First-principles data

Ti$_4$NiRu$_3$ (Pmmm) by r2SCAN -> ⟨q$_{Bader}$⟩(Ti) 1.41 e, ⟨q$_{Bader}$⟩(Ni) -1.07 e, ⟨q$_{Bader}$⟩(Ru) -1.53 e
C9H10AsNO4 (P-1) by r2SCAN+rVV10 -> ⟨q$_{Bader}$⟩(C) 0.15 e, ⟨q$_{Bader}$⟩(H) 0.24 e, ⟨q$_{Bader}$⟩(As) 2.49 e, ⟨q$_{Bader}$⟩(O) -1.23 e, ⟨q$_{Bader}$⟩(N) -1.35 e
Ti3GaC (Cmcm) by r2SCAN -> ⟨q$_{Bader}$⟩(Ti) 1.27 e, ⟨q$_{Bader}$⟩(Ga) -1.63 e, ⟨q$_{Bader}$⟩(C) -2.19 e
Na$_4$Fe$_2$(PO$_4$)$_3$ (R$\bar{3}$c) by r2SCAN+U -> ⟨q$_{Bader}$⟩(Na) 0.90 e, ⟨q$_{Bader}$⟩(Fe) 1.84 e, ⟨q$_{Bader}$⟩(P) 3.87 e, ⟨q$_{Bader}$⟩(O) -1.57 e
LaIrPdSn2 (P21/m) by r2SCAN -> ⟨q$_{Bader}$⟩(La) 1.63 e, ⟨q$_{Bader}$⟩(Ir) -1.54 e, ⟨q$_{Bader}$⟩(Pd) -0.79 e, ⟨q$_{Bader}$⟩(Sn) 0.35 e
Ca$_2$VPt$_4$Ge$_3$ (P$\bar{4}$m2) by r2SCAN -> ⟨q$_{Bader}$⟩(Ca) 1.44 e, ⟨q$_{Bader}$⟩(V) 1.14 e, ⟨q$_{Bader}$⟩(Pt) -1.16 e, ⟨q$_{Bader}$⟩(Ge) 0.21 e
Ba$_3$CaLa$_2$Cu$_6$O$_{13}$ (Cm) by r2SCAN+U -> ⟨q$_{Bader}$⟩(Ba) 1.55 e, ⟨q$_{Bader}$⟩(Ca) 1.60 e, ⟨q$_{Bader}$⟩(La) 2.12 e, ⟨q$_{Bader}$⟩(Cu) 1.03 e, ⟨q$_{Bader}$⟩(O) -1.28 e
double perovskite Sr$_2$YSbO$_6$ by r2SCAN -> ⟨q$_{Bader}$⟩(Sr) 1.62 e, ⟨q$_{Bader}$⟩(Y) 2.22 e, ⟨q$_{Bader}$⟩(Sb) 3.05 e, ⟨q$_{Bader}$⟩(O) -1.42 e
Mg$_4$Ag$_3$Ga$_5$ (P$\bar{1}$) by r2SCAN -> ⟨q$_{Bader}$⟩(Mg) 1.54 e, ⟨q$_{Bader}$⟩(Ag) -0.85 e, ⟨q$_{Bader}$⟩(Ga) -0.72 e
YNbNi$_{10}$ (Pmmm) by r2SCAN -> ⟨q$_{Bader}$⟩(Y) 1.73 e, ⟨q$_{Bader}$⟩(Nb) 1.41 e, ⟨q$_{Bader}$⟩(Ni) -0.31 e
C$_8$H$_{20}$BNaO$_4$ (P2$_1$2$_1$2) by r2SCAN+rVV10 -> ⟨q$_{Bader}$⟩(Na) 0.90 e, ⟨q$_{Bader}$⟩(H) 0.00 e, ⟨q$_{Bader}$⟩(B) 2.43 e, ⟨q$_{Bader}$⟩(C) 0.27 e, ⟨q$_{Bader}$⟩(O) -1.39 e
Ba3IrC4 (C2/m) by r2SCAN -> ⟨q$_{Bader}$⟩(Ba) 1.33 e, ⟨q$_{Bader}$⟩(Ir) -0.63 e, ⟨q$_{Bader}$⟩(C) -0.84 e
LiCuInF$_6$ (P4$_2$nm) by r2SCAN+U -> ⟨q$_{Bader}$⟩(Li) 0.92 e, ⟨q$_{Bader}$⟩(Cu) 1.48 e, ⟨q$_{Bader}$⟩(In) 2.21 e, ⟨q$_{Bader}$⟩(F) -0.77 e
Ag3NpCl8 (R-3m) by r2SCAN+rVV10 -> ⟨q$_{Bader}$⟩(Ag) 0.70 e, ⟨q$_{Bader}$⟩(Np) 2.32 e, ⟨q$_{Bader}$⟩(Cl) -0.55 e
PdAu$_2$Zn$_3$ (P4/mmm) by r2SCAN -> ⟨q$_{Bader}$⟩(Pd) -0.49 e, ⟨q$_{Bader}$⟩(Au) -0.62 e, ⟨q$_{Bader}$⟩(Zn) 0.57 e
YPtAl$_4$ (Cmcm) by r2SCAN -> ⟨q$_{Bader}$⟩(Y) 1.57 e, ⟨q$_{Bader}$⟩(Pt) -4.37 e, ⟨q$_{Bader}$⟩(Al) 0.70 e
La3RuC3 (Cmcm) by r2SCAN -> ⟨q$_{Bader}$⟩(La) 1.50 e, ⟨q$_{Bader}$⟩(Ru) 0.05 e, ⟨q$_{Bader}$⟩(C) -1.51 e
Na2VCl5 (C2/m) by r2SCAN+U+rVV10 -> ⟨q$_{Bader}$⟩(Na) 0.88 e, ⟨q$_{Bader}$⟩(V) 1.80 e, ⟨q$_{Bader}$⟩(Cl) -0.71 e
MgIn$_4$Ga (C2/m) by r2SCAN -> ⟨q$_{Bader}$⟩(Mg) 1.44 e, ⟨q$_{Bader}$⟩(In) -0.27 e, ⟨q$_{Bader}$⟩(Ga) -0.35 e
AgCuIrF$_6$ (P4$_2$nm) by r2SCAN -> ⟨q$_{Bader}$⟩(Ag) 0.89 e, ⟨q$_{Bader}$⟩(Cu) 1.28 e, ⟨q$_{Bader}$⟩(Ir) 1.83 e, ⟨q$_{Bader}$⟩(F) -0.67 e
In11Te16 (P-4m2) by r2SCAN+rVV10 -> ⟨q$_{Bader}$⟩(In) 0.89 e, ⟨q$_{Bader}$⟩(Te) -0.61 e
Co4Ga3Ge (R3) by r2SCAN -> ⟨q$_{Bader}$⟩(Co) -0.20 e, ⟨q$_{Bader}$⟩(Ga) 0.27 e, ⟨q$_{Bader}$⟩(Ge) -0.03 e
Zr$_3$Pt$_2$CuAl$_3$ (P$\bar{6}$2m) by r2SCAN -> ⟨q$_{Bader}$⟩(Zr) 1.68 e, ⟨q$_{Bader}$⟩(Pt) -2.97 e, ⟨q$_{Bader}$⟩(Cu) -2.76 e, ⟨q$_{Bader}$⟩(Al) 1.22 e
Li$_3$Mg$_5$PbBi$_3$ (R3m) by r2SCAN+rVV10 -> ⟨q$_{Bader}$⟩(Li) 0.87 e, ⟨q$_{Bader}$⟩(Mg) 1.51 e, ⟨q$_{Bader}$⟩(Pb) -2.97 e, ⟨q$_{Bader}$⟩(Bi) -2.40 e